ZnAlBTe4 (I-4) / r²SCAN+D4 (remark: doubtful: it includes the strain energy of another functional's geometry) / formation energy from the elements: -0.24 eV/atom
RbCa₄P₂As (P4/mmm) / HSE06 hybrid DFT / formation energy from the elements: -0.96 eV/atom
Na₂AcLaSe₄ (P2/m) / DFT (PBEsol) / formation energy from the elements: -1.71 eV/atom
YInCu (I4mm) / HSE06 hybrid DFT / formation energy from the elements: -0.30 eV/atom